Simulation summary

1. amorphous InGaZnO4 of low density (4.75 g/cm³), In atom (bonded to 6 O; to 5 O without the defect; 2.57 Å from the defect) at interstitial H (charge +1; as a hydroxyl; nearest metals In at 2.6 Å, In at 2.6 Å, Ga at 2.8 Å, Zn at 3.4 Å and In at 3.5 Å): LAK on r2SCAN geometries (remark: such values missed their lab check, which had only other elements; a learned potential made the glass) ¹¹⁵In quadrupole coupling C_Q (eQV_zz/h) 146 MHz